compound; symmetry; case; theory; remark; result
AuRu; P4/nmm; keeping the NiAu lattice; PET-OMat-S (machine-learned potential); -; min. optical phonon freq. at Γ (imag. as negative) 124.2 cm-1
AsLi2S4Tl; I-42m; -; HSE; -; theoretical energy gap 2.29 eV
B2AsSb; P-4m2; -; r²SCAN; without LO-TO splitting; highest optical phonon frequency at Γ 680 cm-1
C5Ta2W3; P-6m2; -; r2SCAN-L; -; density of states within about 0.2 eV of the Fermi energy 0.444 states/eV per atom
LiNa2Sb; F-43m; -; r²SCAN; -; theoretical direct gap Eg,dir 1.689 eV
Ge7SiSn4; P3m1; -1% (0001) biaxial strain; GGA-PBEsol; -; mean atomic volume 25.9 Å³/atom
orthorhombic Br3CsPb; Pnma; ε_[010] = +0.8%, uniaxial; GGA-PBEsol; -; "E(ε) − E(0) 0.135 meV atom⁻¹; uniaxial normal stress (compression negative) 0.149 GPa"
CTiV; I4_1md; -; r²SCAN; -; enthalpy of formation -0.63 eV/atom
Mg5ZnSe6; Cm; -; r²SCAN; -; conduction-band effective mass 0.21 m0
S4SnTi; I-4; -; GGA-PBEsol; -; elastic Debye temperature θD 194.1 K
Cd4PbSe3Te2; Cm; -; HSEsol+SOC; -; theoretical direct gap Eg,dir 1.924 eV
hexagonal BaBr2; P-62m; -; PBE0; -; theoretical energy gap 5.68 eV
AlNiPdZr; F-43m; -; GGA-PBEsol; -; min. optical phonon freq. at Γ (imag. as negative) 75.16 cm-1
Ga4O7Sr; C2/c; +1.6% uniaxial deformation along [001], cell otherwise fixed; HSE; without LO-TO splitting; highest optical phonon frequency at Γ 826 cm-1
Mo2Ta; Fd-3m; -; AM05; -; enthalpy of formation 0.05 eV/atom
CrNi2; P6_3/mmc; -; r²SCAN; -; density of states within about 0.2 eV of the Fermi energy 1.130 states/eV per atom
NiAs-type STi; -; [11-20], [1-100] shear strain component = +3%; LDA; without LO-TO splitting; highest optical phonon frequency at Γ 371 cm-1
Au2Ge2Y; I4/mmm; at p = 9 GPa; r²SCAN; -; mean atomic volume 18.4 Å³/atom
BaO6Pt2Zn; Amm2; -; r²SCAN; -; low-frequency dielectric constant 13.7
AuNi2PdSn8; I4/mmm; -; SCAN; -; density of states within about 0.4 eV of the Fermi energy 0.386 states/eV per atom
AlFe3; Fm-3m; -1% (001) biaxial strain; HSE12s; "doubtful: the cells may be in different spin or electronic states, so their differences needn't come from the stated change; without LO-TO splitting"; highest optical phonon frequency at Γ 351 cm-1
BiK3Se4; Cmmm; -; GAM; doubtful: it relaxed to a cell whose proportions differ from the given one's by over 8%; density of states within about 0.2 eV of the Fermi energy 1.077 states/eV per atom
BaS2Se4Sr5; C2/m; -; HSE; -; mean atomic volume 30.6 Å³/atom
CaPd2; Imma; -; SG4; -; enthalpy of formation -0.41 eV/atom